Simulation summary

Q: What does RPBE give for Zn at the Σ9 (114)[1-10] symmetric tilt grain boundary in bcc W (one solute atom per 0.85 nm²) (remark: only its sign in r2SCAN was checked against measurements)?
A: The change in Griffith work of interfacial separation per solute atom (Rice-Wang, negative if embrittling), solute kept at the site where cleavage finds it is -1.49 eV.

Q: What does HSE06 on r2SCAN geometries give for a Zn atom (bonded to 4 O; 2.75 Å from the defect) (the lower in coupling of 2 such) at interstitial H (charge -1; as a hydroxyl; nearest metals Zn at 2.4 Å, Zn at 2.4 Å, Zn at 2.7 Å, Zn at 2.8 Å and Zn at 2.9 Å) in In-Zn-O in the amorphous phase (In:Zn at. ratio 1:3) (remark: such values missed their lab check; a learned potential made the glass; it may ionize in a larger cell; metals trap two of the electrons, and in HSE06 such forms are almost never as stable as charge +1; includes a lasting rearrangement of the glass)?
A: The ⁶⁷Zn quadrupolar coupling constant C_Q is 15.9 MHz.

Q: What does DD-PBE0 on HSE06 geometries give for substitutional Zr on the Al site paired with substitutional Zr on the Al site in corundum (aluminium oxide) (charge +1, spin 1/2, about D3 symmetry, nucleus: Zr with 6 O at 2.02 to 2.16 Å, part of the defect and with the most spin, mean of 2 alike) (remark: hardly checked against measurements for such a metal; much of the isotropic part may be the PAW potential's error; the isotropic part is numerically unsure by about 3 MHz; the orbital term is left out, and may be large; the isotropic part lacks core polarization)?
A: The isotropic component of the ⁹¹Zr hyperfine tensor is 39.6 MHz.

Task: estimate the LC-ωPBE-D3(BJ)/SMD//B3LYP-D4 result for the aqueous cleavage of the Si-N bond of Si(CH2SiH3)(OH)2-NHSiH3 (a cluster model of SiCN) by water (helped by NH3) (3 further explicit waters, etchant at 1 mol/L, an alternative to the lowest path found, associative path) (remark: this method missed its lab check; ωB97M-V's Si-N barriers are far below those from measured etch rates).
Answer: maximum Gibbs energy rise from the reactants or any minimum to a later transition state at 25 °C 84.4 kJ mol⁻¹

Task: estimate the r2SCAN+rVV10 result for the reaction Si-H* + Zr(MeCp)2Me(OMe) → Si-Zr(MeCp)2(OMe)* + CH4 (ligand exchange on a hydrogen-ended surface) on hydrogen-passivated Si(100)-2×1 surface with one H bonded to each dimer Si atom (cell area 1.18 nm²) (remark: its k-points omit Γ, so the gap may be too wide).
Answer: top of the slab's occupied states referenced to vacuum before the step -5.26 eV, vacuum-referenced LUMO level of the slab prior to the reaction -3.56 eV, vacuum-referenced highest occupied level of the reacted slab once any volatile product has desorbed -4.03 eV and position of the reacted slab's lowest empty electronic state relative to E_vac after release of any product gas -2.36 eV

Q: What does rev-vdW-DF2 give for the reaction Al(CH3CH(CH2)CH3)* + H* → Al* + CH3CH(CH3)CH3* on Al/Cu-terminated η2-CuAl(001) (axes b < c < a)?
A: The aluminum-carbon distance in the activated complex (bond being broken) is 2.28 angstrom, the length of the forming C-H bond in the transition state is 1.54 angstrom, the modulus of the imaginary harmonic frequency of the transition structure on a rigid slab is 1306 cm-1, the net QTAIM charge on the adsorbate in the transition state is -0.32 e and the ZPE difference between transition state and initial state is -0.02 eV.

Q: What does RPBE on rescaled r2SCAN geometries give for interstitial Ar in ScAl in Pm3̄m, No. 221 (energetically preferred site, Ar surrounded by 2 Al and 4 Sc, off-site Al host atoms, with respect to gas-phase Ar) (remark: not checked against measurements)?
A: The solution energy without ZPE correction is 7.60 eV and the solution energy including r2SCAN zero-point energy is 7.64 eV.

Task: estimate the RPBE on rescaled r2SCAN geometries result for F interstitial migration in Nb₂N (diniobium nitride) in P3̄1m, No. 162 (remark: not checked against measurements; the barrier for three-dimensional diffusion is at rougher settings; one hop wasn't confirmed by a DFT saddle, so a barrier may be higher).
Answer: classical energy barrier to three-dimensional migration (no ZPE) 1.24 eV and migration energy E_m for three-dimensional diffusion including r2SCAN ZPE 1.22 eV

Q: What does ωB97M-V//ωB97X-D3(BJ) give for gaseous Hf(NiPr2)(OMe)3 (name: (diisopropylamido)trimethoxohafnium) (remark: not checked against measurements)?
A: The vertical ionization energy is 7.41 eV and the first adiabatic ionization energy is 6.89 eV.

Task: estimate the HISS result for the Sb_Si defect near the polar-face SiO₂/4H-SiC interface (1.3 Å deep in 4H-SiC from interface 2, SiO₂ on the (0001̄) C face, 4-fold C-coordinated site) (remark: one site in one model; shallow levels aren't counted; includes a wider rearrangement of the stack).
Answer: stable charge state at the VBM of 4H-SiC 1 e and stable charge state at the CBM of 4H-SiC -1 e

Task: estimate the r2SCAN+rVV10//rev-vdW-DF2 result for PF* on tetragonal MoSi₂(110) (Mo/Si termination) (remark: the same calculation in rev-vdW-DF2 missed its lab check).
Answer: energy of formation from HF(g), PH₃(g) and H₂(g) -1.50 eV

Q: What does ωB97X-D3(BJ) give for the ligand-exchange pathway from InCl₃ + GeH₄ to InHCl₂ + GeH₃Cl in the gas phase?
A: The reaction entropy ΔS_r (298 K, 1 bar) is 22.5 J/(mol K) and the ΔZPVE from reactants to products is -0.3 kJ mol⁻¹.

Task: estimate the ωB97M-V//r2SCAN+rVV10 result for the ligand transfer F* + AlCl(CH3)2 → Cl* + AlF(CH3)2, which hands Cl to a top Hf atom (originally bonded to 6 F) on HfF₄ surface with (1̄11) orientation (1.78 nm² supercell) (remark: not checked against measurements).
Answer: adsorption energy before reaction (negative if bound) -1.70 eV, reaction energy ΔE = E(separated products) − E(separated reactants) -0.02 eV, ΔE from separated reactants to adsorbed products, prior to desorption -1.67 eV and desorption energy of the product molecule 1.65 eV

Q: What does rev-vdW-DF2 give for the band of the antisymmetric Ru-C stretch of CH2 bonded to three Ru (mixed with the twist of CH2 bonded to three Ru; the higher in wavenumber of 2 such; one mode per cell) at the reacting site after the step Me* → CH2* + H* (earlier: Me is adsorbed alone) on pristine Ru(0001) slab (1.0 nm² surface cell) (remark: not checked against measurements; the product may have lower forms)?
A: The IR intensity per cell with the field normal to the surface is 0.0 km/mol.

Q: What does rev-vdW-DF2 give for the band of the N-H stretch of hydrogen-bonded NH2 bonded to Hf and Si (the lower in wavenumber of 2 such; one mode per cell) at the reacting site before the step N-H* + N-Hf(NH2)3* → (N)2Hf(NH2)2* + NH3 (earlier: HfCl4 binds at N-H and loses Cl as HCl, then NH3 replaces the grafted group's Cl with NH2, releasing HCl (three times)) on β-Si₃N₄(0001) functionalized with NH₂ at 6.0/nm² and NH at 6.0/nm² (1.5 nm² surface cell)?
A: The bond length averaged over the stretching bonds is 1.041 angstrom.

Task: estimate the r2SCAN with a full core hole result for an O atom (neighbours Ga at 1.91 Å (which has 4 O), In at 2.15 Å (6 O), In at 2.18 Å (6 O), In at 2.41 Å (6 O)) in amorphous In-Ga-Zn-O (In:Ga:Zn = 1:4:1) (sample 4, generated by quenching, no defect introduced, smeared by 1 eV, energy axis anchored to the peak position measured for ZnO) (remark: not checked against measurements; a learned potential made the glass).
Answer: X-ray absorption cross-section σ at O K-edge peak 1 of 2 1.39 Mb and absolute height of the 2nd of 2 peaks in the oxygen K-edge absorption spectrum 1.05 Mb

Task: estimate the r2SCAN with half a core hole result for an O atom (neighbours Zn at 1.93 Å (which has 4 O), Zn at 2.05 Å (5 O), Zn at 2.05 Å (6 O), In at 2.12 Å (6 O)) in In-Zn-O in the amorphous phase (In:Zn at. ratio 1:1) (sample 6, generated by quenching, no defect introduced, smeared by 1 eV, energy axis anchored to the peak position measured for ZnO) (remark: not checked against measurements; a learned potential made the glass).
Answer: X-ray absorption cross-section σ at O K-edge peak 1 of 2 1.25 Mb and absolute height of the 2nd of 2 peaks in the oxygen K-edge absorption spectrum 0.98 Mb

Task: estimate the r2SCAN result for an O atom (bonded to 3 Ga; 2.82 Å from the defect) at an O vacancy holding one H (charge +1; as H on metal; the missing O was bonded to 2 Ga and 1 Zn; nearest metals Ga at 2.1 Å, Zn at 2.3 Å, Ga at 2.4 Å, Ga at 3.0 Å and Zn at 3.2 Å) in Ga-Zn-O in the amorphous phase (Ga:Zn at. ratio 1:2) (remark: not checked against measurements; a learned potential made the glass; includes a lasting rearrangement of the glass; without the cell's charged background, about 0.2 eV higher per unit of positive charge; with the core hole its sign may differ).
Answer: O 1s BE shift (initial state only) vs. mean O BE of the defect-free film 0.16 eV and O 1s BE shift (initial state only, same atom, defective minus pristine) 0.19 eV

Task: estimate the r2SCAN+rVV10 result for wurtzite Al0.75Sc0.25N with Hf on 6.25% of the cation sites and compensating vacancies on 2.08% of the cation sites ((0001) film at -3% biaxial strain, one quasi-random Al32Sc12Hf3N48 cell, uniform polarization reversal through the layered hexagonal structure).
Answer: average volume per cation in the transition-state structure 20.54 Å³, axial ratio c/a at the transition state 1.481 and theoretical electronic band gap (at the transition state) 2.21 eV

Task: estimate the transition-state theory with Eckart tunneling on ωB97M-V//ωB97X-D3(BJ) (ωB97X-V for some structures) result for the gas-phase protolysis ReCl5 + (CH3)3CNH2 → Re((CH3)3CNH)Cl4 + HCl (remark: this method missed its lab check on rates; strong spin-orbit coupling is left out).
Answer: log10 rate constant (cm3 molecule-1 s-1, 100 °C, high-P limit) -15.8, log10 rate constant (cm3 molecule-1 s-1, 200 °C, high-P limit) -15.6, log10 rate constant (cm3 molecule-1 s-1, 300 °C, high-P limit) -15.5 and log10 rate constant (cm3 molecule-1 s-1, 400 °C, high-P limit) -15.4

Q: What does DD-PBE0 on HSE06 geometries give for Ga on Al's site next to Ti on Al's site in wurtzite AlN in P63mc (charge 0, spin 1/2, about C1 symmetry, nucleus: Ga with 4 N at 1.93 to 1.96 Å, part of the defect, 3.19 Å from the atom with the most spin) (remark: the sign means little, as η is near 1)?
A: The e²qQ/h for ⁶⁹Ga is 6.65 MHz.

Q: What does rev-vdW-DF2 give for atomic Cl coadsorbed with a pre-existing SiCl adlayer (3.9 nm⁻²) on Si-terminated NbSi₂(101̄2) (supercell area of 1.53 nm²)?
A: The adsorbate net charge from Bader charge analysis is -0.68 e, the adsorption-induced work function shift Δφ is -0.03 eV and the highest unscaled harmonic adsorbate frequency ω_max is 271 cm-1.

Task: estimate the RPBE//rev-vdW-DF2 result for CO₂* → CO* + O* on Al/Cu-terminated θ-CuAl₂(101) (remark: the surface itself rearranges).
Answer: activation energy from the adsorbed reactant 0.43 eV and E_a,app (from the gas-phase reactant) 0.51 eV

Q: What does binary-encounter-Bethe (BEB) theory on G0W0 levels//ωB97X-D3(BJ) give for gaseous SiMeI3 (name: triiodo(methyl)silane) (remark: not checked against measurements)?
A: The incident electron energy at maximum ionization cross section is 56 eV.

Task: estimate the binary-encounter-Bethe (BEB) theory on G0W0 levels//ωB97X-D3(BJ) result for gaseous SiCl2(OH) (name: dichloro(hydroxo)silicon) (remark: not checked against measurements).
Answer: Maxwellian electron-impact ionization rate coefficient at T_e = 2 eV 2.4e-16 m³/s, Maxwellian electron-impact ionization rate coefficient at T_e = 3 eV 2.1e-15 m³/s, Maxwellian electron-impact ionization rate coefficient at T_e = 5 eV 1.4e-14 m³/s and Maxwellian electron-impact ionization rate coefficient at T_e = 10 eV 7.8e-14 m³/s

Task: estimate the HISS result for substitutional Cu on the La site in hexagonal lanthanum(III) oxide (spin-polarized, total moment 1 μB at charge state +1 and 0 μB at charge state 0) (remark: it has rearranged away from the named sites; the same atoms are lower as another defect; such values missed their lab check).
Answer: vertical emission energy for radiative electron capture at charge state +1 3.42 eV and vertical defect-to-conduction-band transition energy, initial charge 0 5.79 eV

Task: estimate the r2SCAN result for Ga diffusion via vacancies in MoC (molybdenum monocarbide) in P6̄m2, No. 187 (substituting for C, as a complex with a vacant C site) (remark: not checked against measurements).
Answer: vacancy–solute binding energy, positive for attraction 0.33 eV

Q: What does transition-state theory on RPBE//r2SCAN+rVV10 give for the etch step CH3Cl(g) → CH3 (near the surface, with no covalent bond to it) + Cl (on 3 Mo) (CH3Cl breaking its C-Cl bond) on 2D MoS₂ monolayer with one top S in 16 removed (cell area 1.40 nm²) (remark: not checked against measurements)?
A: The log₁₀ of the barrier-crossing rate (s⁻¹ per free site) from the gas phase at 25 °C and 1 Torr is -23.1, the log₁₀ of the barrier-crossing rate (s⁻¹ per free site) from the gas phase at 250 °C and 1 Torr is -12.1 and the log₁₀ of the barrier-crossing rate (s⁻¹ per free site) from the gas phase at 600 °C and 1 Torr is -6.0.

Task: estimate the r2SCAN+rVV10 result for wurtzite-type GaN with strontium substituted on 4.17% and germanium on 4.17% of the cation sites (fully relaxed Ga₄₄Sr₂Ge₂N₄₈ supercell, one special quasi-random structure).
Answer: effective coordination number of Ga 4.0, mean interatomic distance from Ga to its bonded neighbors 1.948 angstrom, effective coordination number of Sr 4.0, mean interatomic distance from Sr to its bonded neighbors 2.353 angstrom, effective coordination number of Ge 4.0 and mean interatomic distance from Ge to its bonded neighbors 1.880 angstrom

Q: What does r2SCAN ΔSCF on HSE06+D3(BJ) geometries give for an O atom (bonded to 2 Hf at 1.94 to 1.99 Å with an angle of 107°; 2.5 Å from the defect's centre; 1.1 Å into the amorphous HfO2 from the interface) at an O vacancy (charge 0; 3.2 Å into the amorphous HfO2 from the interface) in a stack of a-HfO₂/1L-WS₂ heterostructure (remark: atoms' shifts narrowly missed their lab check; one small model of the interface)?
A: The ΔBE (O 1s, same atom, with defect minus without) is 0.00 eV.

Q: What does ωB97X-D3(BJ) give for the gas-phase oxidative-addition pathway from PtCl₂(CO) + SiHCl₃ to PtH(SiCl₃)Cl₂(CO) (remark: a species has a lower, rearranged form)?
A: The reaction entropy ΔS_r (298 K, 1 bar) is -172.8 J/(mol K) and the ΔZPVE from reactants to products is 3.8 kJ mol⁻¹.

Q: What does r2SCAN+rVV10 give for the band of the O-H stretch of weakly hydrogen-bonded OH bonded to Si (one mode per cell) at the reacting site before the step Hf-O-H* + SiMe3(NMe2) → Hf-O-SiMe3* + HNMe2 (earlier: HfCl4 binds at O-H and loses Cl as HCl, then H2O replaces the grafted group's Cl with OH, releasing HCl (three times)) on α-cristobalite SiO2(101) with 4.9 single silanols per nm² (1.6 nm² cell) (remark: not checked against measurements)?
A: The IR intensity per cell with the field normal to the surface is 15 km/mol.